{"compound": "chalcopyrite CuAlS2", "system": "hole carriers", "method": "PBEsol on HSE06 bands + spin-orbit coupling", "drift mobility μa along a at T = 300 K [cm2/V·s]": 46, "drift mobility μc along c at T = 300 K [cm2/V·s]": 79}
{"compound": "Zn4SeS3", "space_group": "P-43m", "system": "electrons", "method": "PBEsol on HSE06 bands", "drift mobility at 300 K [cm2/V·s]": 450, "weighted mobility μw at 300 K [cm2/V·s]": 38, "diffusion coefficient D at 300 K [cm²/s]": 12, "momentum scattering time (300 K) [fs]": 52, "acoustic-mode share of the electrical resistance to the nearest 5 per cent": 0.00, "conductivity effective mass at 300 K [mₑ]": 0.20}
{"compound": "chalcopyrite ZnSiAs2", "space_group": "I-42d", "system": "hole carriers", "method": "PBEsol on HSE06 bands + spin-orbit coupling", "drift mobility μa along a at T = 300 K [cm2/V·s]": 570, "drift mobility μc along c at T = 300 K [cm2/V·s]": 940}
{"compound": "chalcopyrite-type ZnGeP2", "system": "hole carriers", "method": "PBEsol on HSE06 bands + spin-orbit coupling", "remark": "The power factor isn't converged with the carriers' mesh of wavevectors", "drift mobility μa along a at T = 300 K [cm2/V·s]": 460, "drift mobility μc along c at T = 300 K [cm2/V·s]": 590}
{"compound": "sellaite (MgF2)", "system": "n-type carriers", "method": "PBEsol on HSE06 bands", "drift mobility at 300 K [cm2/V·s]": 52, "weighted mobility μw at 300 K [cm2/V·s]": 20, "diffusion coefficient D at 300 K [cm²/s]": 1.3, "momentum scattering time (300 K) [fs]": 16, "acoustic-mode share of the electrical resistance to the nearest 5 per cent": 5, "conductivity effective mass at 300 K [mₑ]": 0.54}
{"compound": "chalcopyrite AgAlSe2", "space_group": "I-42d", "system": "holes", "method": "PBEsol on HSE06 bands + spin-orbit coupling", "remark": "Along at least one direction, the mobility isn't converged", "drift mobility μa along a at T = 300 K [cm2/V·s]": 32, "drift mobility μc along c at T = 300 K [cm2/V·s]": 52}
{"compound": "B3 MgSe", "system": "hole carriers", "method": "PBEsol on HSE06 bands + spin-orbit coupling", "drift mobility at 300 K [cm2/V·s]": 17, "weighted mobility μw at 300 K [cm2/V·s]": 54, "diffusion coefficient D at 300 K [cm²/s]": 0.44, "momentum scattering time (300 K) [fs]": 13, "acoustic-mode share of the electrical resistance to the nearest 5 per cent": 20, "conductivity effective mass at 300 K [mₑ]": 1.4}
{"compound": "layered hexagonal MgMoN2", "system": "n-type carriers", "method": "PBEsol on HSE06 bands + spin-orbit coupling", "drift mobility μa along a at T = 300 K [cm2/V·s]": 260, "drift mobility μc along c at T = 300 K [cm2/V·s]": 0.056}
{"compound": "monoclinic HfO2", "space_group": "P21/c", "system": "holes", "method": "PBEsol on HSE06 bands + spin-orbit coupling", "remark": "At their thermal speed the carriers would travel less than 0.5 nm between collisions, so transport in bands, which the calculation assumes, doesn't hold", "drift mobility at 300 K [cm2/V·s]": 4.7, "weighted mobility μw at 300 K [cm2/V·s]": 31, "diffusion coefficient D at 300 K [cm²/s]": 0.12, "momentum scattering time (300 K) [fs]": 6.6, "acoustic-mode share of the electrical resistance to the nearest 5 per cent": 10, "conductivity effective mass at 300 K [mₑ]": 2.5}
{"compound": "luzonite-type InGa3P4", "space_group": "P-43m", "system": "holes", "method": "PBEsol on HSE06 bands + spin-orbit coupling", "drift mobility at 300 K [cm2/V·s]": 210, "weighted mobility μw at 300 K [cm2/V·s]": 190, "diffusion coefficient D at 300 K [cm²/s]": 5.4, "momentum scattering time (300 K) [fs]": 66, "acoustic-mode share of the electrical resistance to the nearest 5 per cent": 25, "conductivity effective mass at 300 K [mₑ]": 0.55}
{"compound": "CdAs2", "space_group": "I4122", "system": "electrons", "method": "PBEsol on HSE06 bands + spin-orbit coupling", "drift mobility at 300 K [cm2/V·s]": 400, "weighted mobility μw at 300 K [cm2/V·s]": 65, "diffusion coefficient D at 300 K [cm²/s]": 10, "momentum scattering time (300 K) [fs]": 52, "acoustic-mode share of the electrical resistance to the nearest 5 per cent": 10, "conductivity effective mass at 300 K [mₑ]": 0.23}
{"compound": "CuAu-ordered GaAs0.5P0.5", "system": "hole carriers", "method": "PBEsol on HSE06 bands + spin-orbit coupling", "drift mobility μa along a at T = 300 K [cm2/V·s]": 380, "drift mobility μc along c at T = 300 K [cm2/V·s]": 360}
{"compound": "chalcopyrite MgSiAs2", "space_group": "I-42d", "system": "holes", "method": "PBEsol on HSE06 bands + spin-orbit coupling", "drift mobility μa along a at T = 300 K [cm2/V·s]": 340, "drift mobility μc along c at T = 300 K [cm2/V·s]": 670}
{"compound": "Zn8TeSe7", "space_group": "F-43m", "system": "electrons", "method": "PBEsol on HSE06 bands", "drift mobility at 300 K [cm2/V·s]": 750, "weighted mobility μw at 300 K [cm2/V·s]": 38, "diffusion coefficient D at 300 K [cm²/s]": 19, "momentum scattering time (300 K) [fs]": 62, "acoustic-mode share of the electrical resistance to the nearest 5 per cent": 0.00, "conductivity effective mass at 300 K [mₑ]": 0.14}
{"compound": "Bi1 Co1 Zr1", "space_group": "F-43m", "system": "n-type carriers", "method": "PBEsol on HSE06 bands + spin-orbit coupling", "remark": "The mobility isn't shown to be converged with the carriers' mesh of wavevectors; The power factor isn't converged with the carriers' mesh of wavevectors", "drift mobility at 300 K [cm2/V·s]": 67, "weighted mobility μw at 300 K [cm2/V·s]": 420, "diffusion coefficient D at 300 K [cm²/s]": 1.7, "momentum scattering time (300 K) [fs]": 49, "conductivity effective mass at 300 K [mₑ]": 1.3, "total density-of-states effective mass at 300 K [mₑ]": 3.4}
{"compound": "rock salt PbSe", "space_group": "Fm-3m", "system": "n-type carriers", "method": "PBEsol on HSE06 bands + spin-orbit coupling", "remark": "The mobility isn't shown to be converged with the carriers' mesh of wavevectors; HSE06's gap is hardly wider than PBEsol's, or is narrower, as it can be where PBEsol inverts the bands. The scattering would then be that of the wrong states, so the values are doubtful", "drift mobility at 300 K [cm2/V·s]": 1600, "weighted mobility μw at 300 K [cm2/V·s]": 190, "diffusion coefficient D at 300 K [cm²/s]": 41, "momentum scattering time (300 K) [fs]": 83, "conductivity effective mass at 300 K [mₑ]": 0.092, "total density-of-states effective mass at 300 K [mₑ]": 0.25}
{"compound": "ordered Ga0.5Al0.5N", "space_group": "Pmc21", "system": "hole carriers", "method": "PBEsol on HSE06 bands + spin-orbit coupling", "drift mobility at 300 K [cm2/V·s]": 39, "weighted mobility μw at 300 K [cm2/V·s]": 150, "diffusion coefficient D at 300 K [cm²/s]": 1.0, "momentum scattering time (300 K) [fs]": 40, "acoustic-mode share of the electrical resistance to the nearest 5 per cent": 40, "conductivity effective mass at 300 K [mₑ]": 1.8}
{"compound": "GeS2", "space_group": "I-42d", "system": "electrons", "method": "PBEsol on HSE06 bands + spin-orbit coupling", "drift mobility at 300 K [cm2/V·s]": 15, "weighted mobility μw at 300 K [cm2/V·s]": 47, "diffusion coefficient D at 300 K [cm²/s]": 0.39, "momentum scattering time (300 K) [fs]": 8.8, "acoustic-mode share of the electrical resistance to the nearest 5 per cent": 0.00, "conductivity effective mass at 300 K [mₑ]": 1.1}
{"compound": "hexagonal GaTe", "space_group": "P63/mmc", "system": "holes", "method": "PBEsol on HSE06 bands + spin-orbit coupling", "drift mobility at 300 K [cm2/V·s]": 390, "weighted mobility μw at 300 K [cm2/V·s]": 72, "diffusion coefficient D at 300 K [cm²/s]": 10, "momentum scattering time (300 K) [fs]": 63, "acoustic-mode share of the electrical resistance to the nearest 5 per cent": 10, "conductivity effective mass at 300 K [mₑ]": 0.28}
{"compound": "ilmenite-type ZnGeO3", "system": "n-type carriers", "method": "PBEsol on HSE06 bands", "drift mobility at 300 K [cm2/V·s]": 260, "weighted mobility μw at 300 K [cm2/V·s]": 36, "diffusion coefficient D at 300 K [cm²/s]": 6.7, "momentum scattering time (300 K) [fs]": 41, "acoustic-mode share of the electrical resistance to the nearest 5 per cent": 0.00, "conductivity effective mass at 300 K [mₑ]": 0.28}
{"compound": "A-type Y2O3", "system": "hole carriers", "method": "PBEsol on HSE06 bands", "drift mobility at 300 K [cm2/V·s]": 23, "weighted mobility μw at 300 K [cm2/V·s]": 27, "diffusion coefficient D at 300 K [cm²/s]": 0.59, "momentum scattering time (300 K) [fs]": 15, "acoustic-mode share of the electrical resistance to the nearest 5 per cent": 5, "conductivity effective mass at 300 K [mₑ]": 1.1}
{"compound": "Li2O", "space_group": "Fm-3m", "system": "electrons", "method": "PBEsol on HSE06 bands", "drift mobility at 300 K [cm2/V·s]": 200, "weighted mobility μw at 300 K [cm2/V·s]": 230, "diffusion coefficient D at 300 K [cm²/s]": 5.2, "momentum scattering time (300 K) [fs]": 59, "acoustic-mode share of the electrical resistance to the nearest 5 per cent": 0.00, "conductivity effective mass at 300 K [mₑ]": 0.51}